Calculated properties

| Formula | Symmetry | Case | Functional | a_iso(¹⁷O) [MHz] | Axial component of the ¹⁷O hyperfine tensor, (A∥ − A_iso)/2 [MHz] | ¹⁷O quadrupolar coupling constant CQ [MHz] | Site spin magnetisation (Voronoi-cell integration) [electrons] |
|---|---|---|---|---|---|---|---|
| monoclinic HfO2 | P21/c | Nb on Hf's site next to Sn on Hf's site, charge 0, spin 1/2, about C1 symmetry, nucleus: O with 1 Nb at 2.16 Å and 3 Hf at 2.16 to 2.26 Å, 2.16 Å from the atom with the most spin | PBEsol on HSE06 geometries | 0.89 | -4.56 | -1.12 | 0.041 |
| β-Ga2O3 | C2/m | Ca on Ga's site next to Hf on Ga's site, charge +1, spin 1/2, on the Ga site with 6 O at a mean 2.00 Å and the Ga site with 6 O at a mean 2.00 Å, about C1 symmetry, nucleus: O with 3 Ga at 1.86 to 1.95 Å, 2.75 Å from the atom with the most spin | DD-PBE0 on HSE06 geometries | -9.02 | -7.54 | 6.74 | 0.040 |